Calculated properties

| Formula | System | Method | Remark | Result |
|---|---|---|---|---|
| atomic I adsorbed on Si/Ti-terminated C54-TiSi2(131) (axes a < b < c) | - | detailed balance with unit sticking on RPBE//rev-vdW-DF2 | the same calculation in rev-vdW-DF2 missed its lab check on binding energies | log10 of the desorption rate constant in s⁻¹ (200 °C) -14.3; log10 of the desorption rate constant in s⁻¹ (300 °C) -9.4; log10 of the desorption rate constant in s⁻¹ (400 °C) -6.0 |
| hydroxylated rutile SnO2(110) with 4.7 terminal OH and 4.7 bridging OH per nm², with CO adsorbed | not dissociated, surface concentration 0.78E14 cm-2 | ωB97M-V//r2SCAN+rVV10 | not checked against measurements; depends on the slab's thickness | adsorption energy (negative if bound) -0.19 eV |
| bare α-Al2O3(0001) | band of the umbrella of CH3 bonded to Si (3 modes per cell) at the reacting site after the step SiMe3(NMe2) → SiMe3* + NMe2*, 1.4 nm² cell | r2SCAN+rVV10 | such values missed their lab check in r2SCAN+rVV10; the product may have lower forms | harmonic wavenumber of the band's lowest mode 1245 cm-1; harmonic wavenumber of the band's highest mode 1265 cm-1; harmonic wavenumber (as seen by a field normal to the surface) 1262 cm-1; harmonic wavenumber (as seen by a field parallel to the surface) 1252 cm-1 |
| CH2C(CH2)NC(CH2)N* decomposition to CH2C(CH2)N* + CH2CN* on an Ni-terminated δ-Ni2Si(100) slab with axes labelled so that b < a < c | - | rev-vdW-DF2 | not checked against measurements | reaction energy (each species adsorbed separately) -0.51 eV |
| Sb_Ta in the outermost atomic layer of Ta(110) | - | rev-vdW-DF2 | - | height of Sb above the clean surface's top atoms 0.36 Å; displacement of Sb from the lattice site 0.36 Å; distance from Sb to the nearest Ta 3.00 Å; Bader charge of Sb -0.75 e; largest displacement of a host atom 0.12 Å |
| aqueous cleavage of the Si-N bond of Si(NH2)2(OH)-NHSiH3 (a cluster model of silicon nitride) by acetic acid | associative pathway, 3 additional explicit waters, etchant concentration 1 mol/L | ωB97M-V/SMD//B3LYP-D4 | this method missed its lab check | electronic energy of the sixth intermediate relative to the separated reactants (adduct) -81.3 kJ/mol; electronic energy of the seventh transition state relative to the separated reactants (Si-N breaks) -60.5 kJ/mol; electronic energy of the product complex relative to the separated reactants -116.5 kJ/mol |
| gas-phase reaction SiF3(OMe) → SiF3 + OMe | - | ωB97M-V//PBE0-D3(BJ) | not checked against measurements | bond dissociation enthalpy at 298 K 522.2 kJ/mol; Gibbs energy of reaction at 298 K and 1 bar 473 kJ/mol; Gibbs energy of reaction at 500 K and 1 bar 438 kJ/mol; Gibbs energy of reaction at 700 K and 1 bar 403 kJ/mol |
| bare W(110) | (cyclopentadienyl)tris(dimethylamido)hafnium adsorbed on a full inhibitor layer of pyrrole (bound by pyrrole → C4H4N* + ½ H2; 4.7 per nm²), less one molecule per cell,, 1.48 nm² cell, gas at 10 Pa | transition-state theory on optB88-vdW//r2SCAN+rVV10 | not checked against measurements; with estimated vibrations | log10 of the equilibrium fractional coverage by the intact molecule, ignoring reactions (250 °C) -3.4 |
| amorphous In-Ga-O with In:Ga = 3:1 | O atom (bonded to 1 In and 2 Ga; 3.00 Å from the defect) at an O vacancy holding one H (charge -1; as H on metal; the missing O was bonded to 1 In and 2 Ga; nearest metals Ga at 1.7 Å, Ga at 1.9 Å, In at 2.0 Å, In at 3.2 Å and Ga at 3.2 Å) | HSE06 on r2SCAN geometries | such values missed their lab check; a learned potential made the glass; it may ionize in a larger cell; metals trap two of the electrons, and in HSE06 such forms are almost never as stable as charge +1 | quadrupole coupling C_Q of ¹⁷O 4.71 MHz |
| H2_ads + Cl_ads -> HCl_ads + H_ads on IrAl(110) (mixed Al/Ir-terminated) | - | rev-vdW-DF2 | not checked against measurements | reaction energy (each species adsorbed separately) 0.18 eV |
| intermediate in the aqueous oxidation of the Si-H bond of Si(SiH3)2F-H (a cluster model of silicon) by HO2⁻ | 3 further explicit waters, etchant at 1 mol/L, multistep oxidation; at this point: adduct | B3LYP-D4/C-PCM | - | Si-H distance (bond to the leaving group) 1.495 Å; Si-O distance (new bond) 1.848 Å; angle between the new bond and the bond to the leaving group 84 degrees |
| slab model of the monoclinic ZrO2 (111) surface (P21/c, free-standing, 5 cation layers) | uncapped, biaxial strain: +3% | one-shot HSE06 on r2SCAN+rVV10 orbitals and geometries | this method missed its lab check; the k-mesh can miss a band edge | ionisation energy (from the bulk band edge, mean of both faces) 7.74 eV |